At the LAK on r2SCAN geometries level, an O atom (bonded to 2 Ga and 1 Zn; 3.12 Å from the defect) at an O vacancy (charge 0; the missing O was bonded to 2 Ga and 1 Zn; nearest metals Ga at 1.4 Å, Ga at 1.7 Å, Zn at 2.1 Å, Ga at 3.5 Å and Ga at 3.8 Å) in a-Ga-Zn-O (cation ratio Ga:Zn = 2:1) (remark: such values missed their lab check; a learned potential made the glass) shows a nuclear quadrupole coupling constant C_Q of ¹⁷O of 5.17 MHz.

At the LAK on r2SCAN geometries level, an O atom (bonded to 1 Ga and 2 Zn; 3.87 Å from the defect) at interstitial H (charge -1; as a hydroxyl; nearest metals Ga at 2.4 Å, Zn at 2.5 Å, Zn at 2.5 Å, Ga at 2.8 Å and Ga at 3.0 Å) in a-Ga-Zn-O (cation ratio Ga:Zn = 1:1) (remark: such values missed their lab check; a learned potential made the glass; metals trap two of the electrons) shows a nuclear quadrupole coupling constant C_Q of ¹⁷O of 4.91 MHz.